Calculated properties

Formula & Functional & Remark & Result \\
\hline
CH$_{2}$CHCCH* on the Mo/N-terminated β-Mo$_{2}$N(001) surface & rev-vdW-DF2 & the program warned about an electronic state & shortest bond from adsorbate C to surface Mo 2.12 Å; longest C-H bond length within the adsorbate 1.11 Å; longest C-C bond length within the adsorbate 1.45 Å \\
CCHCHCHCCHO adsorbed on Mo(111) & rev-vdW-DF2 & - & shortest bond from adsorbate C to surface Mo 2.12 Å; shortest bond from adsorbate H to surface Mo 2.17 Å; shortest bond from adsorbate O to surface Mo 1.99 Å; longest C-C bond length within the adsorbate 1.45 Å; C-O bond length within the adsorbate 1.34 Å \\